Ta2MoAu (space group Fm-3m, no. 225)
functional: LDA
remark: without LO-TO splitting
highest phonon wavenumber at q = 0 (without LO–TO splitting): 200 cm^-1

Y2CoRu3P4 (space group C222, no. 21), +1% (001) biaxial strain
functional: PBEsol
remark: without LO-TO splitting
highest phonon wavenumber at q = 0 (without LO–TO splitting): 413 cm^-1

wurtzite MgSe (space group P63mc)
functional: PBEsol+D3(BJ)
remark: without LO-TO splitting
highest phonon wavenumber at q = 0 (without LO–TO splitting): 301 cm^-1

Hf2RuAl3 (space group R-3m, no. 166)
functional: PET-OMAD-S (machine-learned potential)
remark: without LO-TO splitting
highest phonon wavenumber at q = 0 (without LO–TO splitting): 474 cm^-1

In4PAs3 (space group P-4m2)
functional: PBEsol
remark: without LO-TO splitting
highest phonon wavenumber at q = 0 (without LO–TO splitting): 298 cm^-1

MgPtCuGa (space group F-43m, no. 216)
functional: optPBE-vdW
remark: without LO-TO splitting
highest phonon wavenumber at q = 0 (without LO–TO splitting): 276 cm^-1

L12 PtNi3, +1% (110) biaxial strain
functional: PBEsol
remark: without LO-TO splitting
highest phonon wavenumber at q = 0 (without LO–TO splitting): 263 cm^-1

PtAg (space group P-6m2, no. 187)
functional: r2SCAN
remark: without LO-TO splitting
highest phonon wavenumber at q = 0 (without LO–TO splitting): 178 cm^-1

TaW3 (space group P4/mmm, no. 123)
functional: HISS
remark: without LO-TO splitting
highest phonon wavenumber at q = 0 (without LO–TO splitting): 230 cm^-1

AgCuHgPbTe4 (space group I-4)
functional: r2SCAN
remark: without LO-TO splitting
highest phonon wavenumber at q = 0 (without LO–TO splitting): 163 cm^-1

Zn2SiO4 (space group I-42d)
functional: r2SCAN
remark: without LO-TO splitting
highest phonon wavenumber at q = 0 (without LO–TO splitting): 926 cm^-1

Nb7Ta (space group I4/mmm, no. 139)
functional: GFN1-xTB (tight binding)
remark: without LO-TO splitting
highest phonon wavenumber at q = 0 (without LO–TO splitting): 168 cm^-1

NaLuO2 (space group P63/mmc), +2% uniaxial strain along [1-100]
functional: PBEsol
remark: without LO-TO splitting
highest phonon wavenumber at q = 0 (without LO–TO splitting): 498 cm^-1

CdZn3S2Se2 (space group R3m, no. 160)
functional: MACE-MPA-0+D3(BJ) (machine-learned potential)
remark: without LO-TO splitting
highest phonon wavenumber at q = 0 (without LO–TO splitting): 320 cm^-1

SrPbHg2O2S2 (space group P3m1, no. 156)
functional: r²SCAN+rVV10
remark: without LO-TO splitting
highest phonon wavenumber at q = 0 (without LO–TO splitting): 496 cm^-1

NbFePtPd (space group I-4m2, no. 119)
functional: PET-OMat-S (machine-learned potential)
remark: without LO-TO splitting
highest phonon wavenumber at q = 0 (without LO–TO splitting): 184 cm^-1